Calculated properties

Task: estimate the RPBE on r²SCAN geometries result for slip by 1/2[1-10] on (111) in TiAl (P4/mmm) (under 3% tensile strain along the plane's normal, counting the work against that constant stress) (remark: not checked against measurements).
Answer: unstable stacking energy, atoms relaxed only perpendicular to the fault plane 649 mJ/m²

Q: What does transition-state theory on r²SCAN-D4//ωB97M-V give for the gas-phase reaction CoCp(C2H4)2 + NH3 → Co(NH2)(C2H4)2 + CpH (remark: not checked against measurements; the products need a change of spin; the barrier from the reactants' complex may be much higher)?
A: The log10(k′/s⁻¹), with k′ the pseudo-first-order rate constant at 100 Pa co-reactant and 200 °C is -18.9, the log10(k′/s⁻¹), with k′ the pseudo-first-order rate constant at 100 Pa co-reactant and 300 °C is -15.0 and the log10(k′/s⁻¹), with k′ the pseudo-first-order rate constant at 100 Pa co-reactant and 400 °C is -12.2.

Task: estimate the ωB97M-V/SMD//B3LYP-D4 with 12 explicit outer waters result for the ligand substitution [Ba(H<sub>2</sub>O)<sub>9</sub>]²⁺ + HO<sub>2</sub>⁻ ⇄ [Ba(HO<sub>2</sub>)(H<sub>2</sub>O)<sub>8</sub>]⁺ + H<sub>2</sub>O in aqueous medium (ligand, in any protonation state: peroxide) (remark: this method missed its lab check; the method's mean absolute error on like measurements is 1.8 log units).
Answer: log10 of the complex formation constant at 25 °C 1.0 and standard Gibbs energy of reaction (Δ<sub>r</sub>G°) at 25 °C -5.6 kJ mol⁻¹

Q: What does PBEsol + non-self-consistent spin-orbit coupling on rescaled r²SCAN geometries give for a freestanding (001) thin film (t = 1.95 nm) of WSi<sub>2</sub> (tungsten disilicide) (I4/mmm) (15 atomic layers, both faces Si-terminated and cut 1.29 Å above the next W layer, 300 K, current along [110]) (remark: not checked against measurements)?
A: The width-normalised ballistic conductance for a chemical potential shift of -0.2 eV is 8.30 G₀/nm, the width-normalised ballistic conductance for a chemical potential shift of -0.1 eV is 6.17 G₀/nm, the width-normalised ballistic conductance for a chemical potential shift of +0.1 eV is 7.23 G₀/nm and the width-normalised ballistic conductance for a chemical potential shift of +0.2 eV is 9.05 G₀/nm.

Q: What does scalar-relativistic Hartree-Fock give for the N–Os pair (neutral atoms, isolated) (lowest electronic state found, relative to the separate atoms) (remark: not checked against measurements)?
A: The pair potential V(r) at r = 0.5 Å is 798.3 eV, the pair potential V(r) at r = 0.6 Å is 440.3 eV and the pair potential V(r) at r = 0.7 Å is 245.1 eV.

Task: estimate the r²SCAN ΔSCF on r²SCAN+rVV10 geometries result for a C atom (in C5O5W; bonded to O and W, and to 2 Co of the surface) of reacted W(CO)6 (split into C5O5W (on Co) and CO (on Co)) on clean Co(0001) surface (coverage 1.19 per nm²) (remark: its lab check passed, but had no case like this; other products may be lower).
Answer: Fermi-referenced C 1s XPS binding energy calibrated to a single measured peak 285.49 eV

Task: estimate the PBE0-D3(BJ)/SMD//B3LYP-D4 result for the aqueous cleavage of the Ge-H bond of GeH(GeH3)2-H (a cluster model of germanium) by water (1 further explicit water, in pure water, direct path with no adduct) (remark: this method missed its lab check; ωB97M-V's barriers for Ge and SiGe are far above those from measured etch rates).
Answer: free energy of activation ΔG<sub>act</sub> (25 °C, max. rise from reactants or any prior minimum) 205.3 kJ mol⁻¹ and log10 of the Eyring rate constant per bond (s⁻¹) in pure water at 25 °C -23.2

Q: What does HSE06 on r²SCAN geometries give for an O atom (bonded to 2 In and 1 Ga; 3.75 Å from the defect) at an O vacancy holding one H (charge -1; as H on metal; the missing O was bonded to 3 In; nearest metals In at 1.7 Å, In at 1.9 Å, In at 2.4 Å, Ga at 3.4 Å and In at 3.4 Å) in non-crystalline In-Ga oxide of metal composition In:Ga = 1:1 (remark: such values missed their lab check; a learned potential made the glass; metals trap two of the electrons, and in HSE06 such forms are almost never as stable as charge +1)?
A: The ¹⁷O C_Q is 3.59 MHz.

Q: What does transition-state theory on r²SCAN+rVV10 give for the reaction Si-H* + MoOF4 → Si-F* + MoHOF3 on Si(100)-(2×1), with one H on each dimer atom (1.18 nm² cell, gas at 10 Pa) (remark: this method missed its lab check on sticking probabilities; an electron probably moves on adsorption)?
A: The Arrhenius activation energy for reaction from the adsorbed state (250 °C) is 0.89 eV, the log10 of the attempt frequency for reaction from the adsorbed state in s⁻¹ at 250 °C is 12.6 and the log10 of the surface reaction rate constant relative to the adsorbed state, k in s⁻¹, T = 250 °C is 4.0.

Task: estimate the ωB97M-V//ωB97X-D3(BJ) result for the gas-phase DEA channel Al(SiH<sub>3</sub>)<sub>2</sub> + e⁻ → Al(SiH<sub>3</sub>) + SiH<sub>3</sub>⁻ (remark: not checked against measurements).
Answer: thermodynamic threshold (T = 0 K) 0.10 eV

Q: What does B3LYP-D4/C-PCM give for the transition state in the aqueous cleavage of the Hf-O bond of Hf(OH)3-OHf(OH)3 (a cluster model of HfO2) by water (3 further explicit waters, in pure water, hydrolysis; at this point: Hf-O breaks)?
A: The Hf(central)–O(leaving) bond length is 3.075 Å and the magnitude of the imaginary vibrational frequency is 92 cm^-1.

Task: estimate the r²SCAN with half a core hole result for the O atom (of those within 4 Å) whose 1s level changes most at an O vacancy (charge 0) in non-crystalline In–Ga–Zn oxide with [In]:[Ga]:[Zn] = 1:2:1 (remark: such values missed their lab check; a learned potential made the glass; some sites include a lasting rearrangement of the glass).
Answer: centroid of the O K-edge X-ray absorption spectrum between 528 and 548 eV, broadened by 1 eV, aligned to the experimental peak of ZnO and averaged over 16 sites 538.89 eV, lowest O K-edge XAS centroid among 16 sites (528–548 eV window, 1 eV broadening, aligned to the experimental peak of ZnO) 538.29 eV, center of gravity of the O K-edge absorption spectrum between 528 and 548 eV (broadened by 1 eV, calibrated against the measured peak of ZnO, highest of 16 sites) 539.32 eV, site-to-site variation (1σ) in the O K-edge XAS centroid energy across 16 sites 0.31 eV, normalized first moment of the O K-edge XAS (528 to 548 eV, 1 eV broadening, aligned to the measured ZnO peak), averaged across the 4 sites with bonds to 2 Ga and 1 Zn 539.17 eV and mean O K-edge centroid energy for O bonded to 1 In, 1 Ga and 1 Zn (4 sites, 528–548 eV window, 1 eV broadening, calibrated against the experimental ZnO peak) 538.87 eV

Task: estimate the ωB97X-D3(BJ) result for gaseous 4-FC6H4NH2⁺ (doublet, cation of: 4-fluoroaniline).
Answer: bond length r(N-H) 1.012 Å, bond length r(N-C) 1.329 Å, C-C bond length (min.) 1.370 Å, maximum C-C bond length 1.439 Å, bond length r(C-H) 1.093 Å and bond length r(C-F) 1.312 Å

Task: estimate the ωB97M-V//ωB97X-D3(BJ) result for F atom loss from gaseous CF<sub>2</sub> to form CF (remark: not checked against measurements).
Answer: bond dissociation energy D_0 5.37 eV

Q: What does r²SCAN-D4/SMD//B3LYP-D4 give for acid hydrolysis of the Si–N bond in the SiCN cluster model Si(OH)<sub>3</sub>-NHCH<sub>3</sub> by aqueous H<sub>3</sub>O⁺ (3 further explicit waters, etchant at 1 mol/L, associative path) (remark: this method missed its lab check; ωB97M-V's Si-N barriers are far below those from measured etch rates)?
A: The free energy of activation ΔG<sub>act</sub> (25 °C, max. rise from reactants or any prior minimum) is 31.0 kJ mol⁻¹ and the log10 of the Eyring rate constant per bond (s⁻¹) at 25 °C and 1 M etchant is 7.4.

Task: estimate the RPBE on r²SCAN+rVV10 geometries result for one Pt atom on free-standing monolayer 1H-MoS2 with two S vacancies, one in each face and as close as they can be, at 6% biaxial tension (remark: not checked against measurements).
Answer: E<sub>b</sub> for penetration through the sheet, from the landing site 0.00 eV

Q: What does ωB97X-D3(BJ) give for gaseous SO2F⁺ (singlet, cation of: fluorodioxosulfur)?
A: The Hirshfeld atomic charge of S is 0.91 e, the per-atom O Hirshfeld charge is -0.01 e and the Hirshfeld atomic charge of F is 0.12 e.

Task: estimate the r²SCAN+rVV10 result for a vacuum-separated HfO<sub>2</sub> (110) slab containing 3 cation planes and constructed from the nonpolar orthorhombic structure (space group Pbcn) (indexed on a 4.9 × 5.7 × 5.2 Å cell, bare) (remark: not checked against measurements).
Answer: surface energy γ (mean of both faces) 1.80 J/m², energy with respect to the bulk monoclinic (P21/c) phase 855.4 meV per cation, total energy of the corresponding bulk phase relative to the bulk m-phase (P21/c) 120.4 meV per cation and magnitude of the vacuum potential step across the slab 0.00 eV

Q: What does LDA give for Pca2₁ Hf<sub>0.5</sub>Zr<sub>0.5</sub>O<sub>2</sub> with an uncompensated oxygen-vacancy concentration of 3.12% of the O sublattice ((111) film at 0% biaxial strain, one quasi-random Hf16Zr16O62 cell, single domain, axis 1 the long one and 3 along the polarization as counted from fluorite) (remark: not checked against measurements)?
A: The piezoelectric stress constant e33 is -1.98 C m⁻², the piezoelectric stress constant e31 is -1.11 C m⁻², the piezoelectric stress constant e32 is -1.47 C m⁻², the piezoelectric stress constant e15 is -0.15 C m⁻² and the piezoelectric stress constant e24 is 0.73 C m⁻².

Q: What does r²SCAN+rVV10 give for single Cs atom on free-standing ML 1H-WS<sub>2</sub> with one empty S column (remark: this method missed its lab check)?
A: The binding energy at the most stable site, relative to the free atom (positive = bound) is 2.93 eV, the E<sub>TS</sub> (through-sheet penetration, free atom = 0) is 7.59 eV, the energy at the most stable site relative to bulk Cs is -2.15 eV, the energy of the penetration transition state referenced to bulk Cs is 8.37 eV, the ΔE at the most stable site, relative to an adatom on the defect-free sheet is -1.23 eV and the transition-state energy of through-layer migration, adatom on the pristine layer as reference is 9.29 eV.

Task: estimate the PBEsol result for S substituting for Ti at the metastable form of the coincidence interface of C54 TiSi2(001) with N-terminated wurtzite AlN(000-1) (one solute atom per 0.79 nm², matched at 4:9 surface cells, rotated by 0.1°, AlN strained by 2.5% and 1.9%, with a the shortest axis and c the longest) (remark: the same calculation in r2SCAN missed its lab check; an idealized interface, with no sites tried inside the AlN; the clean interface may be only metastable; the fracture surfaces are metastable; the conductor would break within itself first).
Answer: Rice-Wang change in work of separation per solute atom, solute on the TiSi<sub>2</sub> fracture surface (negative if embrittling) -1.22 eV

Q: What does PBEsol give for the Σ = 3 (11-1)/(-1-15)[1-10] asymmetrical tilt boundary in CsCl-type NiAl (remark: not checked against measurements)?
A: The work of separation into two free surfaces is 4.10 J/m².

Q: What does r²SCAN + T-matrix and Boltzmann transport give for the Si<sub>N</sub> defect in BN (boron nitride) (F-43m) (charge +2, 3 unpaired electrons, no free-carrier scattering, 1e20 defects/cm³) (remark: this method missed its lab check on dopants that give free carriers; the defect's scattering is probably a little low; leaves out scattering by the defect's spin or reorientation)?
A: The lattice thermal conductivity (T = 300 K, boundary mean free path Λ<sub>b</sub> = 20 nm) is 53.9 W/mK, the lattice thermal conductivity (T = 300 K, boundary mean free path Λ<sub>b</sub> = 100 nm) is 128 W/mK and the lattice thermal conductivity (T = 300 K, boundary mean free path Λ<sub>b</sub> = 1000 nm) is 243 W/mK.

Q: What does RPBE//rev-vdW-DF2 give for CH<sub>3</sub>CH<sub>2</sub>CH<sub>3</sub> adsorbed at the Si-terminated (011) face of MnP-structured RhSi, with axes b < a < c (remark: the same calculation in rev-vdW-DF2 missed its lab check)?
A: The adsorption energy E<sub>ads</sub> (negative = bound) is 0.20 eV and the formation energy referenced to gas-phase CH<sub>4</sub> and H<sub>2</sub> is 1.80 eV.

Task: estimate the RPBE//rev-vdW-DF2 result for Ru(Me-amd)2(CO) adsorbed on Ru(10-15) (Me-amd: N,N'-dimethylacetamidinate) (remark: the same calculation in rev-vdW-DF2 missed its lab check; some starts fell apart, so it may be short-lived).
Answer: formation energy relative to Ru(s), CH<sub>4</sub>(g), NH<sub>3</sub>(g), H<sub>2</sub>O(g) and H<sub>2</sub>(g) 10.89 eV

Q: What does r2SCAN give for an O atom (bonded to 1 Ga and 2 Zn; to 1 Ga and 3 Zn without the defect; 2.74 Å from the defect) at an O vacancy (charge 0; the missing O was bonded to 1 Ga and 2 Zn; nearest metals Ga at 1.6 Å, Zn at 1.6 Å, Zn at 2.8 Å, Zn at 3.0 Å and Zn at 3.3 Å) in non-crystalline In–Ga–Zn oxide with [In]:[Ga]:[Zn] = 2:1:1 (remark: such values missed their lab check; a learned potential made the glass)?
A: The ¹⁷O C_Q is 4.48 MHz and the electric field gradient asymmetry parameter is 0.86.

Q: What does CCSD(T)//ωB97X-D3(BJ) give for the dissociative attachment process e + CoF<sub>2</sub>(NH<sub>2</sub>) → F + CoF(NH<sub>2</sub>)⁻ in the gas phase (remark: not checked against measurements; spin-contaminated)?
A: The thermodynamic threshold (T = 0 K) is 2.10 eV.

Task: estimate the r2SCAN result for an O atom (neighbours Zn at 1.79 Å (which has 3 O), In at 2.09 Å (5 O), In at 2.26 Å (5 O); 3.45 Å from the defect) at an O vacancy (charge +1; the missing O was bonded to 2 In and 1 Zn; nearest metals In at 2.0 Å, In at 2.5 Å, Zn at 2.7 Å, Ga at 3.3 Å and In at 3.6 Å) in amorphous InGaZnO4 of low density (4.75 g/cm³) (remark: not checked against measurements; a learned potential made the glass; this form is never the stable one in HSE06).
Answer: ¹⁷O Fermi contact term -45.4 MHz, ¹⁷O hyperfine coupling A<sub>xx</sub> (smallest-magnitude principal value) -28.3 MHz, ¹⁷O hyperfine tensor eigenvalue of second-largest magnitude -28.7 MHz and ¹⁷O hyperfine principal value (largest in magnitude) -79.0 MHz

Task: estimate the r²SCAN+rVV10 result for the reaction Si-O + H2 → Si-H + H-O of one molecule with one Si-O bond in amorphous SiO<sub>2</sub> with one OH group per six Si atoms (Si<sub>36</sub>O<sub>75</sub>H<sub>6</sub> model) (at one 1.61 Å bond picked as typical, with the attacked Si bonded to 4 O, and the leaving O to 2 Si at an angle of 157° to the bond) (remark: this method missed its lab check on reaction energies; the glass is a bond-switching model).
Answer: ΔG<sub>r</sub> (T = 25 °C, p<sub>i</sub> = 1 bar for every gas) 1.83 eV, ΔG<sub>r</sub> (T = 400 °C, p<sub>i</sub> = 1 bar for every gas) 2.30 eV and ΔG<sub>r</sub> (T = 900 °C, p<sub>i</sub> = 1 bar for every gas) 2.91 eV

Task: estimate the ωB97M-V/SMD//B3LYP-D4 with no outer waters result for aqueous [CuF2]⁻ (linear, singlet).
Answer: highest occupied MO energy -8.661 eV, LUMO level (possibly a diffuse orbital) 0.856 eV, implicit-solvent free energy of solvation -256.9 kJ mol⁻¹ and molecular dipole moment referenced to the center of mass 0.01 D

Task: estimate the r²SCAN + dilute-defect thermodynamics result for Al5Mo (R-3c) (0.2 at.% excess Mo) (remark: this method missed its lab check on diffusion in compounds).
Answer: c-axis effective activation energy for diffusion mediated by Al vacancies at 300 °C, E<sub>f</sub> + E<sub>m</sub> 1.29 eV and apparent c-axis diffusion activation energy at 300 °C, Mo antisite–vacancy complex mechanism, formation plus migration 2.69 eV

Q: What does scalar-relativistic MP2 give for an isolated pair of neutral Ne and Ni atoms (lowest electronic state found, classical scattering by the repulsive part of the potential, by centre-of-mass energy) (remark: not checked against measurements; less sure, as one determinant describes the pair poorly)?
A: The diffusion cross section at 100 eV is 2.50 Å², the diffusion cross section at 300 eV is 1.42 Å², the diffusion cross section at 1000 eV is 0.678 Å² and the diffusion cross section at 3000 eV is 0.315 Å².